r2SCAN meta-GGA run on Ga4Sn3Pb (I-42m, #121) finished: volume = 23.8 Å³ per atom
revPBE+D3(BJ) run on InSb (Pmmn), +0.5% biaxial strain in the (100) plane finished: average DOS within approximately ±0.2 eV of the Fermi level = 0.573 states/eV per atom, mean magnitude of the group velocity on the Fermi surface = 8.259 10⁵ m/s, strain energy = 0.402 meV per atom, mean in-plane normal stress in the tension-positive convention = 0.405 GPa